First-principles data

Compound & System & Theory & Change in outward dipole moment per cell from the pre-reaction to the post-reaction surface (any gaseous product removed) [e Å] \\
\hline
α-cristobalite SiO2(101) surface with 4.9 single silanol groups/nm² & reaction O-Ta(NMe2)4* → O-TaH(NMe2)3* + MeN=CH2 (β-hydride elimination; following O-H* + Ta(NMe2)5 → O-Ta(NMe2)4* + HNMe2; the grafted Ta is bonded to one O of the surface), 1.63 nm² supercell & r2SCAN+rVV10 & 0.03 \\